Simulation summary

When tetragonal ordered BaPd<sub>2</sub>In<sub>1.5</sub>Ga<sub>0.5</sub> (P-4m2, no. 115) is calculated with DFT (r2SCAN), the mean Bader charge (Ba) is 1.28 e, the mean Bader charge (Pd) is -0.88 e, the mean Bader charge (In) is 0.27 e and the mean Bader charge (Ga) is 0.13 e. We ran DFT (r2SCAN) on BaMg2Au2Sn2 (R-3m) and found that its colour CIELAB (L*) is 73, its colour CIELAB (a*) is -1, its colour CIELAB (b*) is -5 and its colour CIELAB (C*) is 5. We ran DFT (r2SCAN) on monoclinic Zn<sub>3</sub>GeF<sub>8</sub> (Cm, no. 8) and found that its distance to the next valence band is 0.55 eV. We ran DFT (r2SCAN) on Ba2CoIrGa6 (R-3m) and found that its unscreened plasma energy of free electrons is 1.79 eV, its least unscreened plasma energy over polarisations is 1.54 eV, its lowest plasmon is 12.30 eV, its sunlight absorbed by an opaque piece is 49 %, its daylight through a 10 nm film is 23 % and its width of hyperbolic range is 0.00 eV. When orthorhombic La<sub>2</sub>AgScSe<sub>5</sub> (Cmc2<sub>1</sub>, no. 36) is calculated with r2SCAN+rVV10, the mean electron mass is 0.90 electron masses. We ran DFT (r2SCAN) on orthorhombic NiPt<sub>3</sub>Ge (Pnma, no. 62) and found that its states at Fermi level with spin-orbit coupling is 0.57 per eV per atom. We ran DFT (r2SCAN) on Hf4CoCu3 (Pmm2) and found that its largest spin moment within a sphere is 0.88 μB. We ran DFT (r2SCAN) on rhombohedral La2Pt6CuB (#166) and found that its mean Bader basin volume (La) is 20.0 Å³, its mean Bader basin volume (Pt) is 20.8 Å³, its mean Bader basin volume (Cu) is 12.5 Å³ and its mean Bader basin volume (B) is 5.3 Å³.